{"compound": "Ta8Ru3Cu", "space_group": "P4/mmm", "method": "r2SCAN+SOC", "E_form [eV/atom]": -0.22}
{"compound": "ordered Hf0.2Zr0.8SeTe", "space_group": "P3m1", "method": "rev-vdW-DF2", "E_form [eV/atom]": -1.11}